DFT results

At the TASK level, a Ge dangling bond with two Ge and one Si back-bond near the SiO2/Si0.25Ge0.75(001) interface, the Si0.25Ge0.75 relaxed (0.5 Å from interface 2 on the Si0.25Ge0.75 side) (remark: one site in one model; one charge is only metastable; the same calculation in HSE06 failed its lab check on Si and SiC) shows a Fermi level position above the Si0.25Ge0.75 VBM where the stable charge state changes between +1 and 0 of -0.70 eV.